Relaxed structures from a DFT study of interstitial H near the interface of SiO2 on Si(001) (model 2)

They can include metastable forms and reference structures, such as a clean host or a free molecule. Learned potentials proposed many of the starting structures, and made any amorphous part.

A periodic cell (H7O84Si167, net moment 1 μB), relaxed in HSE06:
258
Lattice="12.1738 0 0 0 12.1738 0 0.0833 -0.0539 29.9199" pbc="T T T"
H 12.092 8.176 0.07
Si 9.041 6.967 0.239
Si 7.018 10.761 0.56
Si 4.083 5.268 0.682
O 7.825 7.943 0.7
Si 0.924 0.42 0.825
O 8.589 5.59 0.953
Si 10.036 3.026 1.112
O 3.855 6.815 1.084
Si 11.137 7.771 1.114
H 3.513 1.246 1.169
Si 4.9 1.773 1.247
Si 12.166 4.12 1.246
O 2.035 11.448 1.17
Si 10.902 11.659 1.28
O 2.971 9.122 1.905
Si 7.297 8.865 1.965
Si 6.142 0.07 2.23
Si 1.115 2.356 2.298
Si 8.719 4.611 2.256
Si 4.726 3.779 2.38
Si 3.524 7.674 2.43
Si 9.91 1.166 2.496
Si 12.03 6.091 2.486
Si 10.981 9.674 2.483
Si 2.502 10.585 2.473
Si 6.721 4.298 3.547
Si 5.569 8.03 3.52
Si 7.918 0.687 3.648
Si 9.016 9.219 3.632
Si 4.343 11.52 3.624
Si 2.939 3.028 3.678
Si 1.775 6.703 3.714
Si 10.253 5.486 3.839
Si 0.621 10.248 3.839
Si 11.635 1.839 3.879
Si 6.112 6.155 4.901
Si 3.663 1.191 4.974
Si 7.293 2.506 4.996
Si 2.374 4.862 5.048
Si 4.923 9.742 5.024
Si 8.477 11.024 5.026
Si 9.62 7.383 5.05
Si 0.033 12.135 5.132
Si 10.958 3.682 5.162
Si 1.204 8.457 5.175
Si 5.469 1.86 6.347
Si 4.27 5.509 6.303
Si 1.878 0.597 6.414
Si 9.096 3.067 6.426
Si 7.837 6.74 6.403
Si 11.481 7.921 6.433
Si 3.083 9.128 6.401
Si 6.687 10.391 6.405
Si 10.32 11.574 6.405
Si 0.602 4.303 6.484
Si 6.076 0.044 7.731
Si 4.862 3.692 7.707
Si 3.656 7.305 7.733
Si 9.723 1.229 7.758
Si 1.234 2.432 7.764
Si 8.486 4.914 7.755
Si 12.128 6.124 7.811
Si 7.261 8.566 7.765
Si 10.921 9.764 7.777
Si 2.465 10.955 7.767
Si 7.902 0.618 9.097
Si 11.569 1.817 9.111
Si 3.048 3.075 9.106
Si 6.668 4.296 9.104
Si 10.305 5.5 9.142
Si 1.815 6.757 9.113
Si 5.435 7.96 9.112
Si 9.091 9.158 9.116
Si 0.604 10.372 9.103
Si 4.271 11.614 9.11
Si 7.268 2.435 10.43
Si 10.928 3.642 10.449
Si 2.424 4.916 10.44
Si 6.064 6.145 10.447
Si 12.182 -0.002 10.497
Si 3.646 1.244 10.482
Si 9.716 7.357 10.474
Si 1.207 8.58 10.496
Si 4.848 9.798 10.471
Si 8.515 10.986 10.478
Si 5.466 1.863 11.833
Si 9.093 2.988 11.775
Si 0.586 4.298 11.768
Si 4.247 5.534 11.802
Si 7.878 6.774 11.8
Si 11.529 7.986 11.844
Si 6.672 10.42 11.812
Si 1.838 0.607 11.866
Si 3.024 9.24 11.851
Si 10.357 11.536 11.856
Si 8.433 4.854 13.014
Si 1.23 2.492 13.115
Si 12.101 6.114 13.111
Si 3.65 7.388 13.12
Si 6.03 0.031 13.206
Si 9.709 1.176 13.177
Si 4.866 3.713 13.164
Si 7.344 8.647 13.166
Si 10.979 9.766 13.326
Si 2.421 10.991 13.344
Si 11.583 1.858 14.422
Si 10.196 5.454 14.359
Si 1.77 6.803 14.38
Si 5.505 8.011 14.446
Si 7.872 0.542 14.546
Si 3.038 3.111 14.489
Si 6.716 4.294 14.504
Si 9.111 9.199 14.671
Si 4.268 11.628 14.695
Si 0.603 10.398 14.788
Si 10.894 3.67 15.711
Si 2.466 5.034 15.7
Si 7.398 2.445 15.807
Si 6.333 6.263 15.751
Si 9.359 7.125 15.787
Si 4.993 9.728 15.943
Si 12.152 0.22 15.988
Si 3.639 1.38 15.96
Si 1.065 8.364 16.002
Si 8.48 11.02 16.116
O 7.837 6.693 16.386
Si 0.368 4.877 16.826
Si 4.232 6.051 16.968
Si 11.462 7.038 16.973
Si 9.338 2.597 17.145
Si 10.109 0.279 17.195
Si 5.577 2.02 17.171
Si 1.758 1.034 17.35
Si 6.735 10.035 17.524
Si 2.635 7.632 17.705
O 5.482 3.409 18.012
H 2.147 12.081 18.233
O 5.917 0.887 18.274
O 0.527 4.14 18.289
H 1.745 6.552 18.263
O 9.087 3.316 18.615
Si 4.384 4.436 18.606
O 11.316 7.369 18.577
O 10.648 9.91 18.728
Si 1.553 2.979 18.769
O 3.042 3.583 18.875
O 3.031 8.515 19.037
Si 5.943 11.642 19.025
Si 10.66 11.459 19.225
Si 7.324 8.478 19.324
O 8.9 8.053 19.371
Si 10.466 8.454 19.405
O 6.367 7.157 19.481
O 4.472 11.358 19.647
O 12.128 11.829 19.827
O 4.936 4.989 20.018
Si 9.11 3.074 20.217
O 1.084 2.671 20.276
O 6.96 11.723 20.279
O 9.589 11.63 20.433
H 7.063 9.274 20.541
O 8.27 1.754 20.572
O 10.64 2.812 20.648
Si 5.51 6.365 20.626
Si 3.034 8.288 20.649
O 2.327 -0.016 20.941
O 11.128 8.546 20.866
Si 8.253 0.196 20.975
O 8.455 4.304 21.047
Si 3.669 11.251 21.043
O 4.238 7.275 21.076
O 1.574 7.791 21.132
Si 0.739 12.046 21.235
O 3.306 9.712 21.337
Si 12.068 2.622 21.356
O 6.489 5.909 21.839
O 11.753 6.263 21.827
Si 0.079 7.799 21.756
O 0.087 1.148 21.998
O 0.567 10.782 22.195
Si 7.457 4.68 22.281
O 4.61 11.734 22.255
H 8.176 0.025 22.426
O 12.201 3.731 22.5
O 6.624 3.349 22.705
Si 12.006 5.231 23.03
O 12.205 8.526 23.215
Si 12.187 10.115 23.541
O 8.285 5.137 23.601
Si 4.618 0.01 23.798
O 4.982 1.575 23.8
O 1.171 5.739 23.751
O 10.702 10.706 23.805
Si 6.153 2.631 24.081
O 10.825 5.348 24.109
O 3.154 11.899 24.422
Si 9.448 4.773 24.671
O 5.719 11.403 24.667
O 7.383 1.858 24.809
O 9.618 3.165 24.794
O 0.981 10.451 24.8
O 8.21 10.64 24.812
O 5.596 6.379 24.945
O 5.551 3.768 25.046
O 3.257 5.179 25.031
O 6.33 8.887 24.991
Si 9.735 11.08 25.044
O 9.692 0.522 25.243
Si 1.679 5.384 25.225
Si 6.732 10.396 25.388
Si 8.869 1.901 25.46
Si 4.775 5.096 25.484
Si 2.371 10.956 25.466
O 0.996 3.973 25.665
Si 6.034 7.603 25.901
O 3.293 9.698 25.891
O 9.175 5.448 26.116
O 1.312 6.615 26.217
O 10.314 10.169 26.244
O 2.894 2.409 26.649
Si 1.368 2.9 26.823
O 7.349 7.224 26.755
O 2.097 11.735 26.849
O 0.431 1.556 26.852
O 4.836 7.906 26.94
O 8.758 2.201 27.04
O 6.671 10.547 27.017
O 4.771 5.152 27.098
H 3.62 2.668 27.222
Si 8.261 6.021 27.317
Si 3.717 8.999 27.296
O 12.016 8.5 27.509
Si 1.091 7.431 27.6
Si 11.121 9.867 27.596
Si 0.887 0.22 27.679
O 7.312 4.803 27.824
O 2.417 8.301 27.949
O 11.991 11.203 27.881
O 5.415 2.92 28.11
O 1.117 3.686 28.195
Si 5.769 4.508 28.173
O 5.473 0.293 28.296
O 4.409 10.052 28.325
Si 5.817 10.872 28.381
O 9.281 0.156 28.532
Si 8.859 1.716 28.559
O 9.131 6.611 28.553
O 0.899 6.284 28.743
O 9.997 9.788 28.783
Si 5.841 1.671 29.064
O 1.276 0.722 29.172
O 7.434 1.803 29.309
Si 1.281 4.801 29.327
O 9.84 2.66 29.426
O 5.452 5.142 29.613
Si 9.388 11.094 29.608
O 2.847 4.746 29.79

A periodic cell (H7O84Si167, net moment 1 μB), relaxed in HSE06:
258
Lattice="12.1738 0 0 0 12.1738 0 0.0833 -0.0539 29.9199" pbc="T T T"
H 12.103 8.158 0.072
Si 9.05 6.941 0.225
Si 7.031 10.745 0.553
Si 4.112 5.252 0.685
O 7.838 7.922 0.689
Si 0.936 0.404 0.838
O 8.602 5.568 0.951
Si 10.058 3.006 1.109
O 3.892 6.8 1.088
Si 11.146 7.745 1.111
H 3.535 1.225 1.165
Si 4.922 1.755 1.244
Si 0.017 4.097 1.24
O 2.048 11.426 1.171
Si 10.914 11.637 1.282
O 2.99 9.098 1.907
Si 7.315 8.842 1.958
Si 6.158 0.048 2.228
Si 1.133 2.335 2.308
Si 8.738 4.586 2.252
Si 4.745 3.757 2.382
Si 3.547 7.652 2.434
Si 9.928 1.146 2.499
Si 12.047 6.065 2.485
Si 10.994 9.647 2.483
Si 2.518 10.561 2.473
Si 6.743 4.266 3.549
Si 5.592 8.004 3.524
Si 9.033 9.185 3.635
Si 4.361 11.493 3.624
Si 7.938 0.655 3.65
Si 2.961 3.001 3.684
Si 1.796 6.675 3.713
Si 10.273 5.452 3.841
Si 0.638 10.216 3.841
Si 11.653 1.81 3.887
Si 6.135 6.122 4.903
Si 3.684 1.16 4.977
Si 7.312 2.47 5
Si 4.944 9.714 5.028
Si 8.497 10.988 5.031
Si 2.394 4.834 5.053
Si 9.64 7.347 5.056
Si 0.052 12.101 5.137
Si 10.975 3.648 5.171
Si 1.226 8.425 5.179
Si 4.295 5.472 6.308
Si 1.903 0.557 6.418
Si 5.491 1.821 6.354
Si 9.114 3.022 6.434
Si 7.858 6.696 6.411
Si 11.505 7.881 6.439
Si 3.11 9.089 6.409
Si 6.707 10.355 6.413
Si 10.342 11.531 6.412
Si 0.624 4.268 6.489
Si 6.096 0.005 7.744
Si 4.89 3.652 7.713
Si 3.686 7.262 7.743
Si 9.74 1.181 7.769
Si 1.263 2.395 7.765
Si 8.504 4.864 7.766
Si 12.148 6.084 7.822
Si 7.277 8.522 7.768
Si 10.945 9.719 7.788
Si 2.493 10.915 7.776
Si 7.918 0.57 9.116
Si 11.597 1.773 9.103
Si 3.082 3.028 9.11
Si 6.692 4.241 9.125
Si 1.843 6.706 9.118
Si 5.467 7.905 9.133
Si 9.106 9.11 9.117
Si 0.636 10.322 9.113
Si 4.297 11.562 9.13
Si 10.322 5.452 9.152
Si 10.96 3.59 10.45
Si 2.463 4.864 10.446
Si 3.677 1.199 10.495
Si 7.293 2.382 10.463
Si 6.103 6.089 10.476
Si 9.717 7.309 10.478
Si 1.242 8.523 10.506
Si 4.869 9.738 10.494
Si 8.517 10.924 10.489
Si 0.034 12.132 10.49
Si 9.134 2.946 11.792
Si 0.625 4.239 11.764
Si 4.285 5.472 11.82
Si 11.54 7.934 11.819
Si 10.369 11.503 11.828
Si 1.864 0.557 11.867
Si 5.495 1.787 11.872
Si 7.91 6.717 11.852
Si 3.058 9.16 11.885
Si 6.689 10.333 11.852
Si 1.26 2.436 13.128
Si 8.529 4.809 13.067
Si 12.143 6.069 13.075
Si 9.722 1.119 13.179
Si 4.928 3.66 13.183
Si 3.709 7.307 13.172
Si 7.335 8.562 13.245
Si 10.986 9.733 13.265
Si 2.432 10.933 13.339
Si 6.037 12.108 13.25
Si 11.596 1.784 14.424
Si 10.324 5.396 14.411
Si 1.778 6.755 14.36
Si 3.097 3.026 14.489
Si 6.789 4.238 14.519
Si 7.888 0.483 14.565
Si 5.519 7.9 14.59
Si 9.162 9.182 14.65
Si 0.58 10.343 14.729
Si 4.269 11.495 14.734
Si 2.345 4.919 15.629
Si 7.384 2.383 15.819
Si 10.897 3.547 15.763
Si 6.561 6.178 15.84
Si 9.555 7.147 15.763
Si 12.137 0.13 15.978
Si 3.646 1.266 15.952
Si 1.156 8.377 15.957
Si 4.883 9.583 16.113
Si 8.503 10.968 16.133
O 8.063 6.675 16.36
Si 0.51 4.406 16.939
Si 11.521 7.274 17.104
Si 10.102 0.26 17.218
Si 5.542 1.992 17.162
Si 9.299 2.558 17.169
Si 1.766 0.875 17.317
Si 3.173 8.377 17.292
Si 3.386 6.034 17.376
O 12.01 5.784 17.545
Si 6.754 9.995 17.535
O 5.342 3.431 17.904
H 2.148 11.916 18.197
O 5.95 0.916 18.305
H 2.159 6.092 18.268
Si 1.476 2.954 18.495
O 11.331 8.03 18.518
O 9.091 3.32 18.631
Si 4.256 4.35 18.669
O 2.988 8.727 18.893
O 2.971 3.403 18.999
Si 6.014 11.646 19.016
O 9.968 10.154 19.129
Si 7.274 8.408 19.336
O 6.271 7.12 19.45
O 8.828 7.878 19.418
Si 10.517 11.652 19.374
Si 10.256 8.632 19.533
O 4.548 11.354 19.645
O 0.524 2.951 19.804
O 12.082 11.71 19.836
O 4.918 4.898 20.038
Si 8.909 3.195 20.239
O 7.084 11.705 20.233
Si 2.949 8.369 20.477
O 9.663 0.052 20.625
O 7.914 1.97 20.56
Si 5.386 6.346 20.583
H 7.026 9.209 20.556
O 2.341 0 20.808
O 10.341 2.891 20.912
O 4.059 7.243 20.874
O 1.453 7.948 20.918
Si 8.144 0.444 21.027
O 8.255 4.489 20.968
O 10.977 8.646 20.966
Si 3.676 11.262 20.997
Si 11.917 2.761 21.192
Si 0.762 12.108 21.166
O 3.297 9.723 21.276
Si 12.214 7.915 21.708
O 0.19 1.319 21.761
O 11.76 6.372 21.796
O 6.305 5.994 21.882
O 4.569 11.747 22.242
O 0.115 3.851 22.305
Si 7.334 4.793 22.281
O 0.625 10.98 22.284
H 7.97 0.274 22.47
O 6.569 3.432 22.74
Si 12.01 5.29 22.953
O 0.124 8.633 23.167
O 8.234 5.227 23.564
Si 12.221 10.205 23.557
O 1.141 5.777 23.745
Si 4.61 0.023 23.785
O 4.973 1.587 23.772
O 10.711 10.736 23.805
O 10.793 5.323 23.997
Si 6.114 2.664 24.092
O 3.158 11.921 24.438
Si 9.41 4.81 24.605
O 5.725 11.409 24.632
O 9.551 3.2 24.744
O 7.34 1.887 24.826
O 8.211 10.639 24.8
O 0.976 10.497 24.855
O 3.224 5.219 25.04
O 5.586 6.372 24.964
O 6.319 8.889 24.973
Si 9.73 11.104 25.036
O 5.486 3.764 25.079
O 9.661 0.55 25.211
Si 1.641 5.403 25.216
Si 8.841 1.931 25.442
Si 6.728 10.399 25.367
Si 4.736 5.109 25.507
Si 2.384 10.986 25.495
O 0.964 3.983 25.645
Si 6.032 7.611 25.897
O 3.301 9.72 25.903
O 9.177 5.483 26.063
O 1.269 6.624 26.216
O 10.317 10.208 26.243
O 2.897 2.448 26.575
O 7.356 7.246 26.745
Si 1.37 2.914 26.797
O 0.438 1.567 26.86
O 4.84 7.916 26.94
O 2.129 11.766 26.881
O 8.784 2.217 27.028
O 6.66 10.55 26.995
O 4.735 5.161 27.122
H 3.613 2.642 27.186
Si 8.263 6.027 27.282
Si 3.72 9.006 27.301
O 12.013 8.511 27.512
Si 1.084 7.437 27.604
Si 11.127 9.884 27.589
Si 0.898 0.235 27.694
O 7.299 4.808 27.766
O 2.416 8.303 27.942
O 12.008 11.211 27.882
O 5.418 2.916 28.099
O 1.158 3.7 28.176
Si 5.766 4.505 28.16
O 5.488 0.291 28.293
O 4.415 10.052 28.336
Si 5.826 10.868 28.375
O 9.288 0.158 28.527
Si 8.875 1.721 28.546
O 9.131 6.584 28.537
O 0.914 6.286 28.749
O 10.002 9.793 28.775
Si 5.855 1.673 29.056
O 1.279 0.732 29.189
O 7.449 1.817 29.291
Si 1.306 4.8 29.324
O 9.862 2.651 29.422
O 5.482 5.12 29.616
Si 9.395 11.095 29.605
O 2.868 4.744 29.797

A periodic cell (H7O84Si167, charge -1), relaxed in HSE06:
258
Lattice="12.1738 0 0 0 12.1738 0 0.0833 -0.0539 29.9199" pbc="T T T"
H 12.087 8.173 0.071
Si 9.041 6.963 0.237
Si 7.019 10.757 0.563
Si 4.087 5.263 0.685
O 7.824 7.938 0.699
Si 0.925 0.417 0.828
O 8.591 5.583 0.947
Si 10.037 3.021 1.113
O 3.857 6.811 1.085
Si 11.135 7.767 1.117
H 3.517 1.243 1.161
Si 4.904 1.77 1.246
Si 12.167 4.116 1.25
O 2.035 11.442 1.17
Si 10.902 11.655 1.281
O 2.971 9.117 1.904
Si 7.297 8.859 1.968
Si 6.141 0.066 2.233
Si 1.116 2.352 2.302
Si 8.72 4.607 2.256
Si 4.728 3.775 2.382
Si 3.524 7.67 2.433
Si 9.91 1.162 2.497
Si 12.03 6.088 2.489
Si 10.98 9.67 2.486
Si 2.502 10.579 2.476
Si 5.569 8.025 3.524
Si 6.723 4.295 3.55
Si 9.015 9.214 3.636
Si 4.342 11.516 3.627
Si 7.918 0.683 3.652
Si 2.94 3.025 3.683
Si 1.776 6.7 3.718
Si 10.252 5.482 3.841
Si 0.621 10.243 3.842
Si 11.634 1.835 3.883
Si 6.112 6.151 4.906
Si 3.663 1.187 4.978
Si 7.293 2.502 5
Si 4.922 9.738 5.029
Si 8.476 11.019 5.03
Si 2.374 4.859 5.053
Si 9.618 7.378 5.056
Si 0.032 12.13 5.136
Si 10.957 3.678 5.166
Si 1.203 8.453 5.179
Si 4.27 5.506 6.309
Si 1.878 0.592 6.418
Si 5.469 1.856 6.352
Si 9.095 3.063 6.432
Si 7.836 6.735 6.41
Si 11.48 7.917 6.439
Si 3.083 9.124 6.406
Si 6.686 10.387 6.411
Si 10.319 11.569 6.409
Si 0.6 4.3 6.489
Si 6.074 0.039 7.738
Si 4.863 3.687 7.713
Si 3.656 7.302 7.74
Si 9.721 1.224 7.763
Si 1.235 2.428 7.769
Si 8.483 4.907 7.764
Si 12.125 6.12 7.818
Si 7.258 8.561 7.772
Si 10.919 9.759 7.784
Si 2.465 10.951 7.774
Si 7.899 0.614 9.103
Si 11.57 1.81 9.114
Si 3.05 3.071 9.113
Si 6.666 4.288 9.115
Si 1.813 6.753 9.119
Si 5.434 7.956 9.122
Si 9.088 9.156 9.124
Si 0.604 10.366 9.11
Si 4.27 11.607 9.119
Si 10.3 5.498 9.151
Si 7.26 2.424 10.443
Si 2.428 4.913 10.446
Si 12.183 -0.006 10.504
Si 3.648 1.24 10.49
Si 10.928 3.634 10.451
Si 6.063 6.14 10.456
Si 9.706 7.354 10.485
Si 1.209 8.575 10.505
Si 4.846 9.793 10.485
Si 8.506 10.983 10.486
Si 9.093 2.982 11.778
Si 0.586 4.292 11.769
Si 4.247 5.536 11.814
Si 7.867 6.782 11.818
Si 11.525 7.984 11.848
Si 6.669 10.418 11.828
Si 1.843 0.597 11.874
Si 5.463 1.843 11.856
Si 3.023 9.23 11.867
Si 10.352 11.535 11.857
Si 8.436 4.851 13.011
Si 1.233 2.487 13.117
Si 12.107 6.11 13.109
Si 3.676 7.389 13.146
Si 6 0.007 13.242
Si 9.703 1.171 13.185
Si 4.865 3.707 13.167
Si 7.31 8.644 13.196
Si 10.969 9.766 13.326
Si 2.438 10.991 13.357
Si 11.581 1.859 14.423
Si 10.2 5.452 14.355
Si 1.774 6.802 14.376
Si 3.038 3.104 14.497
Si 6.718 4.298 14.497
Si 5.479 8.081 14.52
Si 7.864 0.531 14.55
Si 9.1 9.202 14.672
Si 0.6 10.395 14.771
Si 4.283 11.529 14.761
Si 10.903 3.675 15.715
Si 2.47 5.037 15.702
Si 6.333 6.271 15.732
Si 7.394 2.446 15.798
Si 9.364 7.125 15.781
Si 3.645 1.346 15.938
Si 12.152 0.215 15.982
Si 1.065 8.376 15.987
Si 8.45 11.007 16.131
Si 4.673 9.583 16.17
O 7.846 6.678 16.373
Si 0.375 4.894 16.832
Si 4.243 6.056 16.951
Si 11.469 7.05 16.966
Si 9.338 2.593 17.135
Si 10.1 0.272 17.179
Si 5.569 2.012 17.16
Si 1.764 1.042 17.335
Si 6.661 10.006 17.467
Si 2.765 7.782 17.596
O 5.464 3.396 18.008
H 1.838 6.702 18.176
H 2.138 12.1 18.237
O 5.934 0.883 18.259
O 0.521 4.151 18.296
O 9.087 3.303 18.615
Si 4.381 4.445 18.592
O 11.302 7.38 18.572
O 10.671 9.928 18.727
Si 1.553 2.988 18.754
O 3.036 3.601 18.887
O 3.086 8.577 19.016
Si 5.953 11.624 18.992
Si 10.671 11.478 19.214
Si 7.304 8.505 19.289
O 8.89 8.096 19.363
Si 10.459 8.471 19.393
O 6.38 7.156 19.468
O 4.485 11.379 19.652
O 12.14 11.851 19.822
O 4.948 4.988 20.007
Si 9.106 3.071 20.215
O 6.979 11.716 20.245
O 1.077 2.66 20.26
O 9.612 11.65 20.436
H 7.029 9.274 20.523
O 8.266 1.758 20.591
Si 5.513 6.372 20.603
Si 3.049 8.307 20.61
O 10.634 2.82 20.662
O 11.119 8.551 20.861
O 2.341 -0.007 20.954
Si 8.256 0.19 20.959
O 8.451 4.307 21.044
Si 3.683 11.255 21.038
O 4.239 7.28 21.055
O 1.581 7.816 21.092
Si 0.75 12.062 21.228
Si 12.072 2.626 21.347
O 3.316 9.717 21.341
Si 0.093 7.811 21.724
O 6.482 5.915 21.833
O 11.777 6.272 21.811
O 0.096 1.158 22.003
O 0.567 10.796 22.188
Si 7.449 4.687 22.268
O 4.62 11.733 22.261
H 8.163 0.003 22.409
O 12.218 3.74 22.489
O 6.617 3.356 22.703
Si 12.013 5.24 23.013
O 12.223 8.528 23.194
Si 12.194 10.114 23.525
O 8.275 5.135 23.597
Si 4.623 0.012 23.798
O 4.984 1.578 23.81
O 1.169 5.742 23.757
O 10.706 10.695 23.804
Si 6.155 2.637 24.077
O 10.821 5.352 24.084
O 3.16 11.902 24.428
Si 9.448 4.777 24.655
O 5.723 11.411 24.679
O 7.388 1.866 24.807
O 9.626 3.17 24.791
O 0.984 10.45 24.792
O 8.214 10.638 24.818
O 5.588 6.383 24.945
O 5.554 3.77 25.049
O 3.254 5.171 25.038
O 6.328 8.89 24.992
Si 9.741 11.079 25.038
O 9.696 0.522 25.234
Si 1.676 5.382 25.227
Si 6.735 10.398 25.39
Si 8.876 1.904 25.452
Si 4.774 5.095 25.484
Si 2.371 10.955 25.46
O 0.992 3.971 25.67
Si 6.032 7.605 25.9
O 3.292 9.697 25.892
O 9.18 5.452 26.105
O 1.313 6.611 26.223
O 10.319 10.174 26.244
O 2.889 2.401 26.657
O 7.349 7.222 26.75
Si 1.365 2.898 26.827
O 2.093 11.731 26.846
O 0.428 1.554 26.857
O 4.839 7.908 26.944
O 8.77 2.198 27.034
O 6.675 10.543 27.02
O 4.772 5.153 27.099
H 3.618 2.677 27.218
Si 8.264 6.019 27.308
Si 3.717 9.001 27.296
O 12.017 8.498 27.512
Si 1.092 7.43 27.604
Si 11.122 9.866 27.596
Si 0.888 0.217 27.682
O 7.314 4.802 27.817
O 11.993 11.2 27.888
O 2.418 8.302 27.951
O 5.417 2.92 28.108
O 1.116 3.686 28.199
Si 5.771 4.507 28.171
O 5.479 0.292 28.295
O 4.41 10.055 28.325
Si 5.821 10.87 28.384
O 9.282 0.154 28.533
O 9.13 6.609 28.548
Si 8.864 1.716 28.555
O 0.902 6.284 28.747
O 9.996 9.786 28.782
Si 5.845 1.672 29.063
O 1.28 0.718 29.174
O 7.439 1.808 29.302
Si 1.283 4.799 29.333
O 9.846 2.658 29.424
O 5.456 5.139 29.612
Si 9.388 11.092 29.61
O 2.851 4.743 29.789
